Computed values

| crystal | case | method | remark | result |
|---|---|---|---|---|
| gaseous Ru(OH)Cl3 | - | ωB97X-D3(BJ) | - | dipole moment 1.57 D |
| non-crystalline In-Zn oxide of metal composition In:Zn = 5:1 | In atom (bonded to 5 O; 3.54 Å from the defect) at an O vacancy (charge 0; the missing O was bonded to 2 In and 1 Zn; nearest metals In at 1.2 Å, In at 2.1 Å, Zn at 2.2 Å, Zn at 3.1 Å and In at 3.4 Å) | DFT-r2SCAN | not checked against measurements; a learned potential made the glass; with the core hole its sign may differ | initial-state In 1s binding-energy shift (relative to its element's mean in the defect-free film) 0.19 eV; initial-state In 1s binding-energy shift (relative to the same atom without the defect) 0.06 eV |
| initially bare 4H-SiC(11-20), after adsorbing 7.5 Br per nm² | removal of one surface atom as SiBr4(g), 1.07 nm² cell | HSE06//r2SCAN+rVV10 | not checked against measurements; an upper bound | removal energy (at the easiest site found, with any ligands taken from the surface) 2.31 eV |
| aqueous etch step in which HF2⁻ breaks the Si-O bond of the Si(CH2Cl)(CH3)2-OSiH3 cluster (a model for a silylated oxide or low-k layer) | associative pathway, 3 additional explicit waters, etchant concentration 1 mol/L | LC-ωPBE-D3(BJ)/SMD//B3LYP-D4 | this method missed its lab check | Gibbs energy barrier at 25 °C (largest rise from the reactants or any minimum reached first) 82.9 kJ/mol; log10 of the Eyring rate per bond in s⁻¹ (25 °C, 1 mol/L of etchant) -1.7 |